Calculations on CaY2Se4 (space group Imma) with r2SCAN+rVV10 yield an electron band mass of 0.40 m0. Calculations on a (001) slab of V2Nb2C3 (space group C2/m, monoclinic) (film 5.0 angstroms in thickness) with HSE06 hybrid DFT yield a near-Fermi-level density of states (DOS, window half-width ≈ 0.2 eV) of 0.276 states/eV per atom. Calculations on a (100) slab of matlockite-type BaFCl (space group P4/nmm, tetragonal) (film 8.7 angstroms in thickness) with DFT (PBEsol) yield an electron affinity of 1.2 eV. Calculations on WY3O7 (space group C2221, orthorhombic) with DFT (PBEsol) yield a near-Fermi-level density of states (DOS, window half-width ≈ 0.4 eV) of 0.268 states/eV per atom. Calculations on Hf4MgN5 (space group I4/m, tetragonal) with v2-sregTM yield a near-Fermi-level density of states (DOS, window half-width ≈ 0.2 eV) of 0.209 states/eV per atom. Calculations on a (010) slab of HgCd2Mg2S5 (space group Cm, monoclinic) (film 8.2 angstroms in thickness) with HISS yield a calculated E_g of 3.4 eV. With r2SCAN meta-GGA, we obtain for a (100) slab of Rh2TiSi (space group I4/mmm, tetragonal) (film 5.9 angstroms in thickness) a surface energy of 2.3 J/m². Calculations on a (11-20) film of CuFeSb (about 8 Å thick, with Ag for the outermost Cu) with DFT (PBEsol) yield an electron work function of 4.5 eV. With SevenNet-0 (machine-learned potential), we obtain for Al3FeMn2 (space group P4/mmm, tetragonal) a modulus of rigidity (Hill average) of 63.72 GPa, a VRH Young's modulus of 167.4 GPa, a C11 of 186.4 GPa, a C12 of 125.3 GPa, a C13 of 132.2 GPa and a C33 of 199.5 GPa. Calculations on a neutral Al vacancy in Ga3AlSe4 (space group P63mc) (48-atom cell, from the pure elements) with optB88-vdW (remark: doubtful: it includes the strain energy of another functional's geometry) yield a defect formation energy of 3.2 eV. With Stillinger-Weber (force field), we obtain for Zn2SSe (space group Pmc21, orthorhombic) a mean atomic volume of 21 Å³/atom. With DFT (PBEsol), we obtain for the (100) surface of FeRh2Co (space group I-4m2) (5.5 Å film) an electron work function of 4.9 eV.